Computed values

YSc2Sn (No. 123) was studied in r²SCAN, where its ΔEf equals -0.47 eV atom⁻¹.
Within r²SCAN, LiMgPtSn (F-43m) is found to have a plasma frequency of 6.69 eV, an RMS Fermi velocity of 10.5 ×10⁵ m/s and a product of resistivity and mean free path of 11.8 ×10⁻¹⁶ Ω m².
Within r²SCAN, ordered W0.75Mo0.25 (No. 71) is found to have a L* of 80, an a* value of -2, a color parameter b* of 3 and a C* (CIELAB color) of 3.
Within r²SCAN, RbK2PdF6 (No. 14) is found to have a net spin moment of 0.10 μB/atom.
Within r²SCAN+U+rVV10, CrF4 (P21/c) is found to have a pressure coefficient of the band gap dE_g/dP of -16.0 meV/GPa, a calculated band gap volume deformation potential of 0.49 eV, a calculated rate of change of the minimum vertical gap with the natural logarithm of volume of 0.40 eV, a d(log moment)/d(log volume) of 0.04 and a bulk modulus B of 30.6 GPa.
Li5TcN4 (No. 59) was studied in r²SCAN, where its average Bader volume of Li equals 3.2 Å^3, its average Bader volume of Tc equals 12.2 Å^3 and its average Bader volume of N equals 19.5 Å^3.
Mg6ZnAl2 (No. 189) was studied in r²SCAN, where its average net Bader charge per Mg atom equals 1.40 e, its average net Bader charge per Zn atom equals -2.98 e and its average net Bader charge per Al atom equals -2.72 e.
Sr3(BO3)P (P63/mmc) was studied in r²SCAN, where its energy offset between the first and second valence bands equals 0.17 eV.
Within r²SCAN, ordered FeRh2In0.5Al0.5 (No. 123) is found to have a shear modulus of 91.3 GPa, an elastic modulus of 238 GPa, a Poisson's ratio σ of 0.30, a crystal density of 9.77 g/cm^3, a bulk modulus B of 202 GPa and a universal elastic anisotropy (AU) of 0.55.
AgZn5Ga2 (No. 139) was studied in r²SCAN, where its plasma frequency equals 9.22 eV, its RMS Fermi velocity equals 13.6 ×10⁵ m/s, its product of resistivity and mean free path equals 8.24 ×10⁻¹⁶ Ω m², its ħω_p,min equals 7.89 eV, its maximum plasma frequency equals 9.82 eV and its product of bulk resistivity and mean free path (ρ0λ) along the optimal axis equals 7.41 ×10⁻¹⁶ Ω m².
Within r²SCAN+rVV10, Cu2CdGeTe2Se2 (No. 5) is found to have a pressure coefficient of the band gap dE_g/dP of 48.4 meV/GPa, a calculated band gap volume deformation potential of -2.92 eV, a calculated rate of change of the minimum vertical gap with the natural logarithm of volume of -2.92 eV and a bulk modulus B of 60.2 GPa.
Within r²SCAN, CuCd(SeO3)2 (No. 14) is found to have a calculated bandgap energy of 1.74 eV.